First-principles data

- surface reaction CH2CH_ads → CH2C_ads + H_ads on single-crystal Mo(110): r²SCAN+rVV10//rev-vdW-DF2 (remark: the same calculation in rev-vdW-DF2 missed its lab check) energy barrier for the surface reaction from the adsorbed initial state 0.73 eV
- dihafnium silicide (space group #140), point defect Cl_i: PBEsol + defect scattering theory (remark: not checked against measurements) direction-averaged residual resistivity per atomic percent in the dilute limit 45.4 μΩ cm per at.%
- an isolated pair of neutral C and Xe atoms, lowest electronic state found, head-on collision, by centre-of-mass energy: scalar-relativistic r²SCAN (remark: not checked against measurements) classical turning point at 1000 eV 0.440 angstrom, classical turning point at 3000 eV 0.2775 angstrom
- Sb substituting for one Si atom at a depth of 1.4 Å in Si-terminated NiSi2(111): rev-vdW-DF2 (remark: this method missed its lab check on pure metals; metastable, as the impurity lies lower away from the site) E_subst for Sb replacing Si, with μ(Sb) = E(SbH3, gas) − (3/2)E(H2, gas) and μ(Si) = E(solid Si) per atom 0.33 eV, segregation energy relative to the equivalent site 4.6 Å below the surface (negative if this site is favored) 0.04 eV
- reaction Ta(N(CH3)2)(NH)* → Ta(N(CH3)2)* + NH* on N-terminated ε-TaN(10-11): rev-vdW-DF2 (remark: this method missed its lab check; the saddle has no imaginary mode on a rigid slab) energy barrier for the surface reaction from the adsorbed initial state 0.80 eV
- H2O adsorbed on the Ru(10-15) surface precovered with 13.3 × 10^14 O atoms/cm², 1.35 nm² cell: rev-vdW-DF2 (remark: the layer rearranges into a higher form than its reference, and a lower one may exist; the search may have missed a lower arrangement of the layer) shortest interfacial O–Ru bond, adsorbate O to surface Ru 2.21 angstrom, r_max(O–H), adsorbate-internal bonds 0.99 angstrom
- Cu2O(100) with 5.6×10¹⁴ cm⁻² bridging OH (copper native oxide model), reaction O-[C4H12NSi]* + MoCl5 → O-MoCl4* + [C4H12NSi]Cl at a full inhibitor layer of bis(dimethylamino)dimethylsilane (bound by SiMe2(NMe2)2 + H* → SiC4H12N* + C2H7N; 1.4 per nm²), 1.43 nm² cell, gas at 10 Pa: transition-state theory on HSE06-D3(BJ)//r²SCAN+rVV10 (remark: not checked against measurements; its electronic state is in doubt; with estimated vibrations) log10 of the site-normalised net rate (s⁻¹) at 250 °C, parallel reactions not considered -9.3, log10 of the site-normalised net rate (s⁻¹) at 400 °C, parallel reactions not considered -4.2, log10 of the site-normalised net rate (s⁻¹) at 550 °C, parallel reactions not considered -1.2
- a-Ga-Zn-O (cation ratio Ga:Zn = 1:1), O atom (bonded to 2 Ga and 1 Zn; 3.33 Å from the defect) at an O vacancy holding one H (charge +1; as H on metal; the missing O was bonded to 1 Ga and 3 Zn; nearest metals Zn at 1.7 Å, Zn at 1.8 Å, Zn at 2.6 Å, Ga at 3.2 Å and Ga at 3.2 Å): r²SCAN (remark: such values missed their lab check; a learned potential made the glass; includes a lasting rearrangement of the glass) ¹⁷O QCC (C_Q) 6.61 MHz, EFG asymmetry parameter η 0.26
- O at an interstitial site in amorphous Ga-Zn oxide (Ga:Zn = 5:1 at. ratio), at a site where it rests at charge 0 as a peroxide ion, with O bonded to Zn at 2.05 Å, Ga at 2.11 Å, Ga at 2.34 Å, and O bonded to Ga at 1.83 Å: r²SCAN (remark: a learned potential made the glass; not checked against measurements, and a related check on crystals missed; a single hole may be bound too weakly; one site in one model) (-1/0) CTL below the CBM 1.34 eV, (-2/-1) CTL below the CBM 1.45 eV, acceptor ionization energy (-1/0) 0.92 eV, (-2/-1) CTL above the VBM 0.81 eV
- ferroelectric Pca2_1 Hf0.5Zr0.5O2(001) film sandwiched between Mo-terminated MoN(0001) electrodes under short-circuit conditions, 8 cation planes thick, ordered alloy, NiAs-type MoN strained to fit the film, abrupt single-domain model, polarization counted from cubic fluorite: PBEsol on r²SCAN+rVV10 geometries (remark: not checked against measurements; the electrode is strained by up to 8.1%) electric field in the film perpendicular to the interfaces (positive in the polarisation direction) 4.0 MV/cm
- AlMe2Cl adsorbed on 4H-SiC(000-1), with one H on each top C atom, coverage 1.02 per nm², intact: RPBE-D3//r²SCAN+rVV10 (remark: not checked against measurements; counts from the monomer, though the vapour can be largely dimers) adsorbate binding energy Eb (more negative = stronger binding) -0.51 eV
- a-InGaZnO (In:Ga:Zn = 2:1:2), O atom (bonded to 2 Ga and 2 Zn at 1.85 to 2.36 Å), defect-free, quenched sample 3: HSE06 on r²SCAN geometries (remark: such values missed their lab check; a learned potential made the glass) ¹⁷O QCC (C_Q) 2.71 MHz
- NaCl-type AlN with 12.5% Zn and 4.17% Mo substitution on the cation sublattice, stress-free, one quasi-random Al40Zn6Mo2N48 cell: HSE06 on r²SCAN+rVV10 geometries (remark: this method missed its lab check) calculated VBM–CBM gap (counting any defect levels) 1.44 eV
- amorphous-phase In2O3, In atom (bonded to 5 O; 3.25 Å from the defect) at interstitial H (charge +1; as a hydroxyl; nearest metals In at 2.6 Å, In at 2.6 Å, In at 2.7 Å, In at 3.1 Å and In at 3.3 Å): r²SCAN (remark: such values missed their lab check, which had only other elements; a learned potential made the glass) quadrupole coupling constant C_Q of ¹¹⁵In -115 MHz, EFG asymmetry parameter η 0.88
- amorphous SiO2 with 4.1 OH per nm², reaction [C6H4N3]* + HfCl4 → Cl* + [C6H4N3]HfCl3 at a full inhibitor layer of benzotriazole (bound by benzotriazole + OH* → C6H4N3* + H2O; 2.1 per nm²), 1.45 nm² cell: rev-vdW-DF2//r²SCAN+rVV10 (remark: not checked against measurements; an unconfirmed saddle; one patch of a glass that a learned potential made; the slab has a lower form) transition-state energy relative to the separated reactants 0.63 eV, activation barrier relative to the adsorbed state 1.54 eV
- perovskite (SrTiO3)_4 containing 1 Sr-site La and 1 Ti-site Al, lowest arrangement found, (001) film clamped to the lattice of SrRuO3, space group P1, pseudocubic axes a ≤ b: r²SCAN+rVV10 (remark: not checked against measurements; for one orientation of the dopants; the cell is polar, so this may be a frozen ferroelectric's response; omits the quantum motion that keeps real SrTiO3 non-polar; includes local shifts around the defects) ionic polarisation (point-charge model, formal valences) 4.4 μC cm⁻²
- wurtzite AlN (space group P63mc), C on N's site, charge +1, spin 1, about C1 symmetry, nucleus: C with 4 Al at 1.97 to 2.15 Å, part of the defect and with the most spin: HSE ¹³C Fermi contact term a 15.6 MHz, ¹³C anisotropic hyperfine parameter b (A∥ = a + 2b) -29.3 MHz, spin density integrated over the atom's Voronoi cell 1.242 electrons, s-orbital spin population in the atom's PAW sphere 0.027 electrons, spin-up minus spin-down p occupation in the atom's PAW sphere 0.644 electrons
- bare TiN(100) substrate compared with an amorphous Si3N4 substrate exposing 4.3 NH2 and 4.3 NH sites per nm², initial uptake of RuO4 after the inhibitor 1,3-dimethylimidazol-2-ylidene (100 Pa; a layer with a one-molecule gap in each cell wherever it stays), precursor at 10 Pa: transition-state theory on optB88-vdW//r²SCAN+rVV10 (no better than guessing on published processes) (remark: r2SCAN+rVV10 missed its lab check on sticking probabilities; first steps on ideal surfaces, not a film's selectivity; one patch of a glass that a learned potential made; the limits are for a further step that takes 1 s or no time; the slab has a lower form; this approach missed its lab check on selectivity; uptake on TiN(100) may be too high) lower bound of log10 of the TiN(100)-to-Si3N4 uptake-rate ratio at 350 °C 6.7, upper estimate of the log10 relative uptake rate, TiN (100) versus Si3N4, at 350 °C 8.4
- reaction SiH2OC(CH3)(CHC(CH3)(O))* → SiHOC(CH3)(CHC(CH3)(O))* + H* on Sc/Si-terminated ScSi(010) (axes c < a < b): harmonic transition-state theory on r²SCAN+rVV10//rev-vdW-DF2 (remark: the same calculation in rev-vdW-DF2 missed its lab check on barriers; the program warned about an electronic state; the barrier may be too low, as DFT didn't follow the whole path) log10(k1/s⁻¹), forward step, T = 200 °C 8.7, log10(k1/s⁻¹), forward step, T = 300 °C 9.4, log10(k1/s⁻¹), forward step, T = 400 °C 9.9, log10(k_rev/s⁻¹) at 300 °C, per site at unit coverages 6.5
- SiH* on Ni/Si-terminated NiSi(111), 1.16 nm² cell: r²SCAN+rVV10//rev-vdW-DF2 (remark: not checked against measurements; the surface itself rearranges) average formation energy per adsorbed species at 11.2 per square nanometre, relative to SiH4 and H2 in the gas phase -0.38 eV
- N2H4 on an a-InGaZnO4 surface with an OH density of 6.9 nm⁻², coverage 0.86 per nm², intact: HSE06-D3//r²SCAN+rVV10 (remark: not checked against measurements; one small patch, and a learned potential made the glass; the surface is metastable, as it has a lower form) adsorbate binding energy Eb (more negative = stronger binding) -1.25 eV
- Cu2Mo3Se4 (space group #2), r2SCAN structure, axes a < b < c: r²SCAN with spin–orbit coupling + Boltzmann transport with a constant mean free path (remark: the same calculation in r2SCAN missed its lab check; the mean Hall coefficient's sign depends on the scattering that is assumed; so anisotropic that a polycrystal's value can lie far from the mean) ordinary Hall coefficient R0 in the weak-field limit at 295 K, averaged over directions (negative for electron-like carriers) 8.48 ×10⁻¹⁰ m³/C
- HfO2 in the monoclinic P21/c phase, clamped to the polar phase's (001) plane at -2% biaxial strain, in its own lowest orientation: GGA-PBEsol (remark: not checked against measurements) smallest of the three pseudocubic lattice parameters 4.917 angstrom, intermediate-length cell edge in the pseudocubic setting 5.124 angstrom, max(apc, bpc, cpc) 5.345 angstrom
- Ni6 cluster on Cu(100), unreacted with the surface: r²SCAN+rVV10 (remark: this method missed its lab check) energy of the heaped or upright form less the flat-lying form 0.48 eV
- Heusler MgNi2In (space group Fm-3m): RPBE (remark: not checked against measurements) Sharvin conductance per unit area through the (001) plane 0.931 ×10¹⁵ S/m², Sharvin conductance per unit area through the (110) plane 0.946 ×10¹⁵ S/m², Sharvin conductance per unit area through the (111) plane 0.983 ×10¹⁵ S/m², average Sharvin conductance per unit area over all plane orientations 0.951 ×10¹⁵ S/m²
- unimolecular decomposition GaH3(CO)⁻ → H + GaH2(CO)⁻ in vacuum: ωB97M-V//ωB97X-D3(BJ) (remark: not checked against measurements) energy change on dissociation at 0 K 2.64 eV
- Sc solute atom at the [1-10]-axis Σ11 symmetric tilt CSL boundary on the (113) plane of fcc Rh, substituting for Rh 1.3 Å from the boundary plane, one solute atom per 0.84 nm²: r²SCAN (remark: this method missed its lab check) dopant or impurity segregation energy, bulk Rh substitutional site as zero (negative if trapped) -0.14 eV
- gas-phase dissociation TiCl(NMe2) → TiCl + NMe2: CCSD(T)//ωB97X-D3(BJ) (remark: not checked against measurements) dissociation energy at 0 K 3.83 eV
- hydrogenated amorphous silicon nitride (SiN:H) with 20% H (modelled as Si44N62H26), reaction Si-H + HBr → Si-Br + H2 of one molecule with one Si-H bond, at one 1.48 Å bond picked for a low product, with the attacked Si bonded to 1 H and 3 N, and the leaving H to 1 Si: transition-state theory on r²SCAN+rVV10 (remark: not checked against measurements; the glass is a bond-switching model; no tunnelling or back reaction) decadic logarithm of the kinetic prefactor in s⁻¹ with the zero-point vibrational term at 25 °C 13.1, log10 of the first-order rate constant in s⁻¹ at 400 °C for a molecule adjacent to the bond 0.7, log₁₀ k_eff (effective rate per bond in s⁻¹, equilibrium with 1 bar gas, 400 °C) -1.2, decadic logarithm of the kinetic prefactor in s⁻¹ with the zero-point vibrational term at 400 °C 12.9, log10 of the first-order rate constant in s⁻¹ at 900 °C for a molecule adjacent to the bond 5.9, log₁₀ k_eff (effective rate per bond in s⁻¹, equilibrium with 1 bar gas, 900 °C) 1.9
- H3PO4-promoted Si–O hydrolysis in water of Si(CH3)3-OSiH3 (a cluster model of low-k organosilicate glass), 3 further explicit waters, etchant at 1 mol/L, direct path with no adduct: r²SCAN-D4/SMD//B3LYP-D4 (remark: this method missed its lab check) maximum Gibbs energy rise from the reactants or any minimum to a later transition state at 25 °C 101.8 kJ/mol, log10 of the reaction rate per bond in 1/s from the Eyring equation at 25 °C with 1 M etchant -5.0
- cubic diamond (carbon), H_i-N_C, charge +1, spin 1/2, about C3v symmetry, nucleus: C with 4 C at 1.52 to 1.55 Å, 2.27 Å from the atom with the most spin, mean of 3 alike: HSE principal ¹³C hyperfine coupling constant of smallest magnitude 21.4 MHz, ¹³C hyperfine principal value A2 (intermediate in magnitude) 21.8 MHz, largest-magnitude principal value of the ¹³C hyperfine tensor 35.0 MHz, core polarisation term of the ¹³C isotropic HFCC -3.88 MHz
- a-InGaZnO (In:Ga:Zn = 1:3:2), O atom (neighbours Ga at 1.88 Å (which has 4 O), Ga at 1.91 Å (4 O), Zn at 2.00 Å (5 O), In at 2.30 Å (5 O)), defect-free, quenched sample 3, 1 eV broadening, energy scale calibrated to ZnO's measured peak: LAK with a full core hole on r²SCAN geometries (remark: not checked against measurements; a learned potential made the glass) maximum cross-section σ_max of the 1st of 4 O K-edge absorption peaks 0.99 Mb, cross section at the 2nd of 4 maxima in the O K-edge NEXAFS 1.27 Mb, O K-edge XAS peak height (absolute cross section, 3rd of 4 peaks) 0.35 Mb, oxygen K-edge X-ray absorption cross section at peak 4 of 4 0.35 Mb